Formula & Space group & Case & Method & Result \\
\hline
cubic tungsten zinc oxide (W₂ZnO₄) & Fd3̄m, no. 227 & - & PET-MAD-S 1.6 (machine-learned potential) & frequency of the lowest Γ-point optical mode (negative values denote imaginary frequencies) -510.6 cm⁻¹ \\
rhombohedral palladium gallium oxide (PdGaO₂) & R3̄m, no. 166 & - & r2SCAN+rVV10 & computed electronic band gap 0.00 eV \\
Ti4S5Te3 & P3m1 & +2.4% uniaxial strain along [11-20] & r2SCAN+D3(BJ)-ATM & DOS near EF (about ±0.4 eV) 0.479 states/eV per atom; total energy per atom referenced to zero strain 3.603 meV per atom; axial stress under uniaxial loading (tensile positive) 2.276 GPa \\
hexagonal BaMgOPo & P6₃mc, no. 186 & - & r2SCAN+D4 & computed direct band gap 2.412 eV \\